r²SCAN+rVV10 gives an m-Hf0.5Zr0.5O2 (-111) slab in vacuum (P21/c, 6 cation layers) (Hf and Zr in alternate planes, with 2 H2O taken up on each face, doped with 1 La for Hf and 1 interstitial H per 44 Å² cell, dopants in the second cation layer at the face with the higher vacuum level before doping) (remark: not checked against measurements; sensitive to the arrangement of H) a change with doping in E_vac(high) − E_vac(low), with high and low denoting the faces as ranked before doping of 0.23 eV.